Computed values

According to HSE, a neutral Sc interstitial (Sc_{i}) in monoclinic Sc6GeSe2S3 (#12) (simulation box of 36 atoms) has a DOS within ~0.4 eV of E_F of 0.375 states/eV per atom.

According to r²SCAN, triclinic Sn2AuPdLa (#2) has a DOS within ~0.4 eV of E_F of 0.412 states/eV per atom.

At the r²SCAN level, tetragonal Ni6FeCr (#123) shows a DOS within ~0.4 eV of E_F of 0.856 states/eV per atom, a spin polarisation in the vicinity of the Fermi level of 13.82 % and a largest atomic spin magnetic moment of 3.205 μB.

According to r²SCAN, tetragonal AlCo4Ni3 (#123) has a DOS within ~0.4 eV of E_F of 0.824 states/eV per atom, a spin polarisation in the vicinity of the Fermi level of -67.94 % and a largest atomic spin magnetic moment of 1.849 μB.

At the HSE level, tetragonal NiIr3 (#123) shows a DOS within ~0.4 eV of E_F of 0.673 states/eV per atom.

As measured, GaMn3 (P63/mmc) has an ordered moment of 2.4 μB (D0_19, for Mn). According to r²SCAN+rVV10, D019 GaMn3 (#194) (remark: not the ground state) has a DOS within ~0.4 eV of E_F of 0.758 states/eV per atom, a spin polarisation in the vicinity of the Fermi level of -50.31 % and a largest atomic spin magnetic moment of 3.669 μB.

According to LDA, a neutral Mg vacancy in MgAg3Ga3 (R-3) (28-atom cell) has a DOS within ~0.4 eV of E_F of 0.267 states/eV per atom.

According to GGA-PBEsol, Ru-site Co (Co_{Ru}) in tetragonal ruthenium(IV) oxide (RuO2) (#136) (25% Co-doped) has a DOS within ~0.4 eV of E_F of 0.596 states/eV per atom.